Simulation summary

CuSbAsTe (space group R-3m, no. 166) by r2SCAN+rVV10 -> Drude plasma energy ħΩ_p 2.94 eV, rms Fermi velocity ⟨v_F²⟩^(1/2) 4.89 ×10⁵ m/s, bulk resistivity × electron mean free path 28.7 ×10⁻¹⁶ Ω m², minimum unscreened plasma frequency 1.43 eV, maximum Drude plasma frequency 3.45 eV, ρλ product along the best axis 20.9 ×10⁻¹⁶ Ω m²
ordered Nb₅Sn₁.₅Ge₁.₅ (space group Fmm2, no. 42) by DFT (r2SCAN) -> Drude plasma energy ħΩ_p 2.62 eV, rms Fermi velocity ⟨v_F²⟩^(1/2) 3.15 ×10⁵ m/s, bulk resistivity × electron mean free path 24.5 ×10⁻¹⁶ Ω m², minimum unscreened plasma frequency 2.35 eV, maximum Drude plasma frequency 3.01 eV, ρλ product along the best axis 20.5 ×10⁻¹⁶ Ω m²
SrCu₁₀In (space group Pmmm, no. 47) by DFT (r2SCAN) -> Drude plasma energy ħΩ_p 5.38 eV, rms Fermi velocity ⟨v_F²⟩^(1/2) 7.05 ×10⁵ m/s, bulk resistivity × electron mean free path 12.7 ×10⁻¹⁶ Ω m², minimum unscreened plasma frequency 4.98 eV, maximum Drude plasma frequency 5.92 eV, ρλ product along the best axis 10.8 ×10⁻¹⁶ Ω m²
Ba₂Au₇Zn₁₂ (space group P-6, no. 174) by DFT (r2SCAN) -> Drude plasma energy ħΩ_p 4.12 eV, rms Fermi velocity ⟨v_F²⟩^(1/2) 6.88 ×10⁵ m/s, bulk resistivity × electron mean free path 21.7 ×10⁻¹⁶ Ω m², minimum unscreened plasma frequency 3.08 eV, maximum Drude plasma frequency 5.66 eV, ρλ product along the best axis 11.8 ×10⁻¹⁶ Ω m²
La₂PtTe (space group P6₃/mmc, no. 194) by r2SCAN+rVV10 -> Drude plasma energy ħΩ_p 1.56 eV, rms Fermi velocity ⟨v_F²⟩^(1/2) 3.09 ×10⁵ m/s, bulk resistivity × electron mean free path 66.0 ×10⁻¹⁶ Ω m², minimum unscreened plasma frequency 1.08 eV, maximum Drude plasma frequency 1.75 eV, ρλ product along the best axis 53.5 ×10⁻¹⁶ Ω m²
MgAg₅Au₆ (space group Cmmm, no. 65) by DFT (r2SCAN) -> Drude plasma energy ħΩ_p 7.74 eV, rms Fermi velocity ⟨v_F²⟩^(1/2) 12.3 ×10⁵ m/s, bulk resistivity × electron mean free path 10.5 ×10⁻¹⁶ Ω m², minimum unscreened plasma frequency 7.44 eV, maximum Drude plasma frequency 7.93 eV, ρλ product along the best axis 10.1 ×10⁻¹⁶ Ω m²
Mg₉InBi₂ (space group P4/mmm, no. 123) by DFT (r2SCAN) -> Drude plasma energy ħΩ_p 5.82 eV, rms Fermi velocity ⟨v_F²⟩^(1/2) 9.62 ×10⁵ m/s, bulk resistivity × electron mean free path 14.5 ×10⁻¹⁶ Ω m², minimum unscreened plasma frequency 5.09 eV, maximum Drude plasma frequency 6.16 eV, ρλ product along the best axis 13.0 ×10⁻¹⁶ Ω m²
Ac₆BiO₁₂ (space group R-3, no. 148) by DFT (r2SCAN) -> Drude plasma energy ħΩ_p 0.68 eV, rms Fermi velocity ⟨v_F²⟩^(1/2) 0.69 ×10⁵ m/s, bulk resistivity × electron mean free path 82.6 ×10⁻¹⁶ Ω m², minimum unscreened plasma frequency 0.39 eV, maximum Drude plasma frequency 0.78 eV, ρλ product along the best axis 63.4 ×10⁻¹⁶ Ω m²